Calculated properties

intermetallic Ag2CuSn in Pmm2 (ε = +1% along [001], all other strain components zero) was studied in r²SCAN, where its average nearest-neighbour interatomic distance equals 2.849 angstrom, its shortest center-to-vertex distance in the Cu coordination polyhedron equals 2.838 angstrom and its maximum distance from Cu to its first-shell neighbors equals 3.007 angstrom. TiMoSeTe3 in P3m1 was studied in optB86b-vdW, where its computed energy band gap equals 0.00 eV. Within PBE+D3(BJ), W2Mo2S7Se in Cm (-2.4% equibiaxial strain in (100)) is found to have a V/N of 17.0 A^3/atom. the lithium zirconium iridium boride Li3Zr2Ir3B in R3m (ε_[0001] = -0.75%, uniaxial) was studied in GGA-PBEsol, where its average transverse strain equals 0.196 %. Within GGA-PBEsol, Ge2Si in P3m1 (ε_[11-20] = -1.5%, uniaxial) is found to have an average transverse strain of 0.309 %. Within GW (G0W0 from PBEsol), Zn2SSe in P3m1 is found to have a computed energy band gap of 2.51 eV. Pb4Zr2Sb2O13 in Imm2 (at 9 gigapascals) was studied in GGA-PBEsol, where its V/N equals 13.7 A^3/atom. Within LDA, HfZr2TiN4 in Pmm2 (-1.5% biaxial strain in the (001) plane) is found to have a density of states within about 0.2 eV of the Fermi energy of 0.347 states/eV per atom. Within PET-OMat-S (machine-learned potential), the hafnium zirconium nitride HfZrN2 in P3m1 is found to have a bulk modulus K of 243 GPa. Within SCAN, the barium lead hafnium oxide BaPbHf2O6 in Pmm2 is found to have a formation energy from the elements of -3.31 eV atom⁻¹. Within r²SCAN, HfP2S6 in Fdd2 (-0.5% equibiaxial strain in (001)) is found to have a hole effective mass (harmonic mean over directions) of 1.600 m_0, an elastic strain energy of 0.170 meV/atom and a mean biaxial stress (tension positive) of -0.115 GPa. SnCO4 in P4/nbm was studied in LDA, where its density of states within about 0.4 eV of the Fermi energy equals 0.061 states/eV per atom. Pt4S2Se3Te3 in P3m1 was studied in r2SCAN+D3(BJ), where its density of states within about 0.4 eV of the Fermi energy equals 0.278 states/eV per atom. the calcium lead titanium oxide CaPbTi2O6 in P4/mmm was studied in SevenNet-l3i5 (machine-learned potential), where its V/N equals 12.1 A^3/atom. Within GGA-PBEsol, double perovskite Na2LiAlH6 (remark: without LO-TO splitting) is found to have a highest Γ-point phonon frequency of 1647 cm-1. Within LDA, Ca3PF3 in Pm-3m is found to have a hole effective mass (harmonic mean over directions) of 0.476 m_0.